Simulation summary

| formula | space group | theory | bulk modulus B [GPa] |
|---|---|---|---|
| Lu2Co2I | P63/mmc | r²SCAN | 61 |
| Ni₃Ga₂Al | Cmmm, orthorhombic | r²SCAN | 177 |